First-principles data

cubic Ta [Im-3m], Cl interstitial at a ⟨100⟩ edge dislocation, Burgers vector b = ⟨100⟩, ξ = ⟨011⟩, glide on (011), linear defect density of 1 per 9.3 Å by DFT-PBEsol -> distance from Cl to its nearest atom (at the core) 2.54 Å, Löwdin charge of Cl (at the core) 0.24 e, distance of its best site from the core's centre 1.2 Å, excess Voronoi volume of its best site in the clean core 8.2 %
α-cristobalite SiO2(101) with a single-silanol density of 4.9 nm⁻², reaction OH* + AcOH → OAc* + H2O (surface group's replacement), simulation cell of area 1.63 nm² by rev-vdW-DF2//r²SCAN+rVV10 (remark: not checked against measurements) -> activation barrier (from the adsorbed state) 1.24 eV, transition-state energy (relative to the separated reactants) 0.33 eV, reverse barrier (from the adsorbed products) 0.73 eV
diamond cubic Si [Fd-3m], (S_Si–Pt_Si) defect complex, charge -1, spin 1/2, about Cs symmetry, nucleus: Si with 4 Si at 2.36 to 2.39 Å, 4.03 Å from the atom with the most spin, mean of 2 alike by DFT-HSE06 (remark: this charge is never the stable one; rough, as it's sensitive to the k-mesh; the isotropic part lacks core polarization) -> principal ²⁹Si hyperfine value (smallest in size) -12.4 MHz, principal ²⁹Si hyperfine value (middle in size) -12.6 MHz, principal ²⁹Si hyperfine value (largest in size) -19.0 MHz
the aqueous cleavage of the Si-O bond of Si(OH)3-OH by H3PO4, 2 further explicit waters, etchant at 1 mol/L, an alternative to the lowest path found, associative path by r²SCAN-D4/SMD//B3LYP-D4 (remark: this method missed its lab check) -> Gibbs energy barrier at 25 °C (largest rise from the reactants or any minimum reached first) 44.7 kJ/mol
pristine anatase TiO2(101), N atom (bonded to 2 N, and to Ti of the surface) of intact adsorbed benzotriazole, adsorbed at an areal density of 0.86/nm² by r²SCAN ΔSCF on r²SCAN+rVV10 geometries (remark: its lab check passed, but had no case like this) -> core-level N 1s binding energy (from the vacuum level of the adsorbate-free surface, calibrated to one measured line) 406.19 eV
pristine (010) facet of β-phase Ga2O3, surface O atom (bonded to Mo of the adsorbate; 0.1 Å above the adsorbate-free surface's top heavy atom) beside intact adsorbed MoF6, adsorbed at an areal density of 0.73/nm² by r²SCAN ΔSCF on r²SCAN+rVV10 geometries (remark: its lab check passed, but had no case like this; the surface is metastable, as it has a lower form; partly dissociated, with a bond stretched by over 18%; at best metastable, as a reacted form is lower; a bond of the surface opens) -> initial-state part of the O 1s shift (relative to the substrate's own line) 1.10 eV
a Si dangling bond (backed by one Ge, one O and one Si) near the interface of SiO2 on Si0.5Ge0.5(001) strained to Si, 0.7 Å into the Si0.5Ge0.5 from interface 2, total charge 0, reaction: Si-H → bare Si + H on a nearby anion by DFT-HSE06 (remark: one path at one site in one model; this method missed its lab check) -> forward barrier 3.21 eV, reverse barrier 0.66 eV, reaction energy (final less initial state) 2.55 eV
clean Rh(111), ordered monolayer of the sulfonic acid C4H10O3S (R-SO3H → RSO3* + ½ H2, R = butyl), molecules packed at 4.6 per nm², 2 to a cell by optB88-vdW on rev-vdW-DF2 geometries (remark: not checked against measurements; noisy by about 0.05 eV) -> work function of the uncoated surface 5.46 eV
orthorhombic Mo2C [Pbcn], ζ-Fe2N-type, axis choice a < c < b, pulled along [001] under uniaxial-stress conditions by DFT-r2SCAN (remark: not checked against measurements; approximate; only a few wavevectors were tested) -> true stress at the first instability (by a soft phonon) 34.6 GPa, engineering tensile strain at the first instability 14.2 %
B at the Cu(111)/Ta2N(0001) coincidence interface (trigonal Ta2N, Ta-terminated), Γ = 1/0.72 atoms/nm², 13:9 interface supercell, twisted by 13.9°, Ta2N lattice strained -1.2% and -1.2% by DFT-r2SCAN (remark: not checked against measurements; an idealized interface, with no sites tried inside the Ta2N) -> segregation energy from an interstitial site in bulk Cu (negative if bound) (most stable site) -1.56 eV
Nb-doped InGaZnO4 (R3m, 4% of Ga sites, 4.9×10²⁰ cm⁻³), Ga and Zn ordered into separate layers, periodic C_1h impurity centers in the neutral charge state, lattice vectors from r2SCAN before doping, SOC off by LAK on r²SCAN geometries (remark: the same calculation in HSE06 missed its lab check; the Fermi level is uncertain) -> Fermi level above the valence band edge 3.078 eV, rise of the absorption edge 1.110 eV
A-La2O3, (Sr_La–Hf_La) defect complex, charge +1, spin 1/2, about C1 symmetry, nucleus: Hf with 5 O at 2.01 to 2.12 Å, part of the defect, 3.1 Å from the atom with the most spin by PBEsol on HSE06 geometries (remark: a lower, rearranged state exists) -> net spin on the atom (in its Voronoi cell) -0.007 electrons
ZnSe (F-43m) with In on 6.25% of the Zn sites (1.4×10²¹ cm⁻³), periodic array of neutral dopants, at the undoped r2SCAN lattice, no spin-orbit coupling by HSE06 on r²SCAN geometries (remark: not checked against measurements; its carriers are neither clearly free nor bound) -> mean energy of the majority-spin In s level in the conduction band (above the valence band edge) 2.46 eV, bottom of the majority-spin In s level in the conduction band (above the valence band edge) 2.33 eV, top of the majority-spin In s level in the conduction band (above the valence band edge) 2.50 eV, filling of the majority-spin In s level in the conduction band 100 %, share on In of the majority-spin In s level in the conduction band 40 %
silicon at the coincidence-lattice interface between Ir(111) and the N-terminated (000-1) face of wurtzite-structure AlN, lowest-energy interstitial position, area per solute 0.77 nm², commensurate at 4:3 surface cells, twist angle of 30°, in-plane strains of 1% and 1% in AlN by DFT-r2SCAN (remark: not checked against measurements; an idealized interface, with no sites tried inside the AlN) -> segregation energy from a substitutional site in bulk Ir (negative if bound) -1.15 eV
beta-Si3N4 [P63/m], Rh on Si's site, charge 0, spin 1/2, about Cs symmetry, nucleus: N with 2 Si at 1.73 Å and 1 Rh at 2.00 Å, 2.0 Å from the atom with the most spin by DFT-HSE06 -> net p spin on the atom (in its PAW sphere) 0.034 electrons
C-type Y2O3, (H_i–Hf_Y) defect complex, charge +1, spin 1/2, on the Y site with 6 O at a mean 2.28 Å, about C1 symmetry, nucleus: O with 4 Y at 2.24 to 2.33 Å and 1 H at 2.52 Å, 2.52 Å from the atom with the most spin by r²SCAN on HSE06 geometries (remark: this charge is never the stable one) -> quadrupole coupling eQVzz/h of ¹⁷O -1.11 MHz, net spin on the atom (in its Voronoi cell) 0.053 electrons